compound & space group & case & method & remark & result \\
\hline
MnTiO$_4$ & P2$_1$/c & - & DD-RSH-CAM & - & computed maximum bandgap in the neighbourhood of the Fermi energy 2.411 eV; computed HOMO-LUMO gap 2.411 eV; highest spin magnetic moment among all atomic sites 2.912 μ_B \\
CoTaTe$_5$ & Cmcm & 2D sheet, 2 layers thick & rVV10 & - & energy of cleavage 0.53 J m-2 \\
Mo$_{10}$WTiTa$_4$ & Cmmm & - & DFT (PBEsol) & - & ΔE$_f$ -0.15 eV atom⁻¹ \\
half-Heusler ErNiSb & F-43m & - & HSE12 & doubtful & computed energy gap 0.35 eV \\
Al$_3$Ga$_5$Te$_3$Se$_5$ & P3m1 & P$_{\mathrm{Se}}$ defect (site 5 of 5), sublattice concentration 1/15 & HSE06+D3(BJ) & - & computed maximum bandgap in the neighbourhood of the Fermi energy 0.647 eV; computed HOMO-LUMO gap 0.000 eV \\
Cd2HgSe2Te & Cm & - & hybrid DFT (HSE06) & - & ΔE$_f$ -0.56 eV atom⁻¹ \\
ScBi2SeS3Cl & Cm & - & DFT (PBEsol) & - & crystallographic density D$_x$ 6.081 g/cm^3; average nearest-neighbour interatomic distance 2.678 Å; unit-cell edge length a 12.25 Å; b 3.852 Å; cell length c 8.610 Å; cell angle beta (conventional cell) 115.1 deg \\
GaAlP2 & P21/m & Ge substituting for P (next to 2 Al, 1 Ga and 1 P), 1 in 16 & DFT (r2SCAN) & - & unit-cell edge length a 6.681 Å; b 3.869 Å; cell length c 6.862 Å; average of the 4 shortest interatomic distances from the doping site 2.414 Å; change in average atomic volume 0.907 % \\
DyNi2Si2 & I4/mmm, tetragonal & - & MVS & - & density of states within about 0.2 eV of the Fermi energy 0.690 states/eV per atom; spin polarisation of the electronic states near the Fermi level -21.62 %; highest spin magnetic moment among all atomic sites 5.068 μ_B \\
ordered Hf$_{0.6}$Ti$_{0.4}$C & Immm & - & optB88-vdW & - & density of states within about 0.2 eV of the Fermi energy 0.139 states/eV per atom \\
CrMgP$_2$O$_7$ & C2 & As$_{\mathrm{P}}$ defect, x_As = 12.5% & PBEsol+DMFT & - & largest long-lived d-shell local moment in the paramagnetic state 3.928 μ_B; maximum equal-time d-shell moment 3.967 μ_B \\
Fe$_2$As$_2$TeSe & P$\bar{1}$ & - & DFT (PBEsol) & - & cell volume per atom 16.4 A^3/atom \\